Computed values

hydroxylated α-cristobalite SiO2(101) (single silanols, 4.9 OH/nm²), band of the O-H stretch of hydrogen-bonded OH bonded to Si (the lower in wavenumber of 2 such; one mode per cell) at the reacting site before the step Ta-O-H* + HfCl4 → Ta-O-HfCl3* + HCl (earlier: TaCl5 binds at O-H and loses Cl as HCl, then H2O replaces the grafted group's Cl with OH, releasing HCl (four times)), 1.6 nm² cell by GGA-PBEsol => mean length of the stretching bonds 1.025 Å